Simulation summary

Formula & Space group & Functional & Remark & Result \\
\hline
Pr2GeBr2 & P-3m1, no. 164 & r2SCAN+rVV10 & 4f levels left out & energy above the convex hull 0.0 meV/atom; density 5.33 g/cm³ \\
Ni4Pt5Zn & P4/mmm, no. 123 & r2SCAN meta-GGA & - & plasma energy ħω_p 6.10 eV; root mean square (RMS) electron velocity on the Fermi surface 4.92 ×10⁵ m/s; ρ·λ 8.26 ×10⁻¹⁶ Ω m²; ω_p,min 5.17 eV; plasma frequency along the direction where it is highest 6.51 eV; best-axis ρλ 6.81 ×10⁻¹⁶ Ω m² \\